Within r2SCAN, scandium vanadate [C2/m] is found to have an electrons per atom (filled shells, Sc 3d) of 1.2, a band centre from the valence band top (filled shells, Sc 3d) of -2.74 eV, an electrons per atom (filled shells, V 3d) of 2.9, a band centre from the valence band top (filled shells, V 3d) of -3.33 eV, an electrons per atom (filled shells, O 2p) of 4.8 and a band centre from the valence band top (filled shells, O 2p) of -2.20 eV.
RbHg2UCl6 [P-3m1] was studied in HSE06, where its theoretical band gap equals 2.39 eV.
Within r2SCAN+rVV10, PdNTe [P21/c] is found to have a shear modulus of 8.8 GPa, a Young's modulus of 23.2 GPa, a Poisson ratio of 0.32, a density of 6.17 g/cm³, a hydrostatic bulk modulus of 13.8 GPa and a universal anisotropy index of 11.
NiCuAl2 [Fm-3m] was studied in r2SCAN, where its plasma frequency equals 7.23 eV, its rms Fermi velocity equals 10.4 ×10⁵ m/s and its resistivity times mean free path equals 9.86 ×10⁻¹⁶ Ω m².
Within r2SCAN, MoPt2-type WPt2 is found to have a field gradient Vzz (W) of 6.24 ×10²¹ V/m² and a field gradient's asymmetry (W) of 0.82.
FeNi5Pt6 [Cmmm] was studied in r2SCAN, where its magnetisation equals 0.75 T and its spin polarisation at Fermi level equals -61 %.
Within r2SCAN, VCrIrPt [Pmmm] is found to have a shear modulus of 134 GPa, a Young's modulus of 336 GPa, a Poisson ratio of 0.25, a density of 14.6 g/cm³, a hydrostatic bulk modulus of 226 GPa and a universal anisotropy index of 0.61.
Within r2SCAN, Ca2PdPtSn4 [Amm2] is found to have a mean interband ε2 from 800 to 2500 nm of 22.
Within r2SCAN, NiMnNp2S5 [Cmc21] is found to have a resistivity times mean free path along worst axis of 236 ×10⁻¹⁶ Ω m² and a spin polarisation of current of 100 %.
Y6Fe2Pd [Immm] was studied in r2SCAN, where its volume equals 25.0 Å³/atom.
Within r2SCAN, Ca2PtZn [P21/m] is found to have a permittivity at 633 nm (ε1) of -3.1 and a permittivity at 633 nm (ε2) of 11.
Within r2SCAN, GdScGeH [I4/mmm] is found to have a bulk modulus of 78 GPa.
Within r2SCAN, Sc5Co2Al4 [Pbam] is found to have a formation energy of -0.46 eV/atom.
RbLiP2O6 [Fdd2] was studied in r2SCAN, where its electron density of states mass equals 0.53 m_e, its effective density of conduction states at 300 K equals 9.7e+18 per cm³, its distance to the next conduction band equals 1.38 eV, its hole mass equals 25 m_e, its hole density of states mass equals 9.7 m_e and its effective density of valence states at 300 K equals 7.6e+20 per cm³.
BaPtZn [P63/mmc] was studied in r2SCAN, where its bulk modulus equals 58 GPa.
Within r2SCAN, ThPd6Pb [P4/mmm] is found to have a states at Fermi level with spin-orbit coupling of 0.19 per eV per atom.
Within r2SCAN+rVV10, NaNbO(SeO3)2 [Cmc21] is found to have an elastic constant (C11) of 59.6 GPa, an elastic constant (C12) of 25.5 GPa, an elastic constant (C13) of 17.1 GPa, an elastic constant (C22) of 52.9 GPa, an elastic constant (C23) of 14.8 GPa and an elastic constant (C33) of 167 GPa.
MgH4S2I2 [Cmm2] was studied in r2SCAN+rVV10, where its formation energy equals -0.55 eV/atom.
Ho3Os4Si13 [Pm-3n] was studied in r2SCAN (remark: metallic, and in good metals electrons carry most of the heat), where its bulk over shear modulus equals 1.62, its longitudinal sound speed equals 5.90 km/s, its transverse sound speed equals 3.43 km/s, its mean sound speed equals 3.81 km/s, its Debye temperature equals 443 K and its minimum lattice thermal conductivity equals 1.1 W/(m K).
In6SbO12 [R-3] was studied in r2SCAN, where its log moment slope with log volume equals 0.21 and its hydrostatic bulk modulus equals 170 GPa.
Ba5Zn3 [P4/mmm] was studied in r2SCAN+rVV10, where its absorption of a small sphere in water (400 to 700 nm) equals 38 μm²/μm³ and its absorption of a small sphere in water (700 to 1350 nm) equals 7.6 μm²/μm³.
Rb2Ge3P3 [C2/m] was studied in r2SCAN + SOC, where its valence spin splitting equals 0.00 meV, its valence spin splitting coefficient α equals 0.00 eV Å, its conduction spin splitting equals 0.00 meV and its conduction spin splitting coefficient α equals 0.00 eV Å.
Within r2SCAN, LaIrCuZn [R3m] is found to have a colour CIELAB (L*) of 80, a colour CIELAB (a*) of 3, a colour CIELAB (b*) of 2 and a colour CIELAB (C*) of 4.
Within r2SCAN+U, Sr6Co4O13 [C2/m] is found to have a formation energy of -2.20 eV/atom.
Ce2CuGe6 [Amm2] was studied in r2SCAN, where its electrons per atom (filled shells, Ce 5d) equals 2.4, its band centre from the Fermi level (filled shells, Ce 5d) equals -2.72 eV, its electrons per atom (filled shells, Ce 4f) equals 1.1, its band centre from the Fermi level (filled shells, Ce 4f) equals -0.40 eV, its electrons per atom (filled shells, Cu 3d) equals 9.6 and its band centre from the Fermi level (filled shells, Cu 3d) equals -4.09 eV.
BaDy2Te4 [Pnma] was studied in r2SCAN+rVV10 (remark: 4f levels left out), where its energy above hull equals 0.0 meV/atom, its density equals 6.57 g/cm³ and its formation energy with spin-orbit coupling equals -1.824 eV/atom.
Ta2Mn3Si [P63/mmc] was studied in r2SCAN, where its formation energy equals -0.35 eV/atom.
Within r2SCAN+rVV10, C27H20Br2O3 [P1] is found to have a volume of 10.5 Å³/atom.
Within r2SCAN, CaTh(PO4)2 [P-1] is found to have an electrons per atom (filled shells, O 2p) of 5.0 and a band centre from the valence band top (filled shells, O 2p) of -2.56 eV.
Within r2SCAN, Ca2Ga3Al4Ge [P-4m2] is found to have a mean interband ε2 from 800 to 2500 nm of 20.
Within r2SCAN, Ta3Al2 [P4132] is found to have a unscreened plasma energy of free electrons of 1.79 eV, a lowest plasmon of 19.71 eV, a sunlight absorbed by an opaque piece of 42 %, a daylight through a 10 nm film of 17 % and a mean interband ε2 from 800 to 2500 nm of 39.
Rb2MgCrF6 [I4/mmm] was studied in r2SCAN+U, where its mean Bader basin volume (Rb) equals 21.8 Å³, its mean Bader basin volume (Mg) equals 4.5 Å³, its mean Bader basin volume (Cr) equals 10.1 Å³ and its mean Bader basin volume (F) equals 13.9 Å³.